Computed values

TM gives a neutral Y-on-Ba antisite (site 1 of 2) in Ba3Y2MoO9 [P-3m1] (30-atom cell) a calculated widest gap near the Fermi level of 1.993 eV and a calculated gap between filled and empty levels of 0.000 eV.
GGA-PBEsol gives ordered ScZrSe$_{1.5}$S$_{1.5}$ [Pm] a bulk modulus of 46 GPa.
r2SCAN meta-GGA gives Cr$_3$Ir [Pm$\bar{3}$n] a density of states within about 0.4 eV of the Fermi level of 1.303 states/eV per atom.
HISS+SOC gives the (101) surface of Nb$_2$WSi$_2$ [P4/mbm] (t$_{film}$ = 9.3 Å) a calculated band gap of 0.00 eV.
HSE12s predicts that the (100) surface of AgSn [I4/m] (10.6 Å film) (remark: doubtful: it includes the strain energy of another functional's geometry) has a surface energy of 0.53 J/m².
r2SCAN meta-GGA predicts that gold-site copper in CrPd$_2$Au [P4/mmm] (1/8 substitution) has a substitution energy of 0.25 eV.
PET-MAD-S 1.6+D3(BJ) (machine-learned potential) predicts that ordered Ba$_{0.5}$Sr$_{0.5}$PtTe [Imm2] has a formation energy of -1.25 eV per atom.
r2SCAN meta-GGA gives the (110) surface of Hf$_2$ZrIrN [Cmcm] (t$_{film}$ = 12.4 Å) a mean distance to the nearest neighbour of 2.307 Å, a distance between the film's outermost nuclei of 11.43 Å and a shortest distance between two atoms of 2.078 Å.
PET-OMAD-S (machine-learned potential) gives the (100) surface of Pt$_4$In [I4/m] (t$_{film}$ = 12.5 Å) a surface energy of 1.65 J/m².
HSE06 hybrid DFT gives strontium-site zirconium in SrAg$_5$ [F$\bar{4}$3m] (1/4 substitution) a density of states within about 0.4 eV of the Fermi level of 0.363 states/eV per atom.
r2SCAN meta-GGA gives the (11$\bar{2}$0) surface of ordered Mg$_{0.2}$Cd$_{0.6}$Zn$_{0.2}$Te [R3m] (t$_{film}$ = 9.0 Å) an ionization potential of 5.65 eV.
GGA-PBEsol gives AuCuSi [F$\bar{4}$3m] an elastic constant C44 of 37.93 GPa, a Poisson's ratio (Hill average) of 0.395, a longitudinal speed of sound in a polycrystal of 4.194 km/s, a transverse speed of sound in a polycrystal of 1.748 km/s and an elastic Debye temperature of 235.9 K.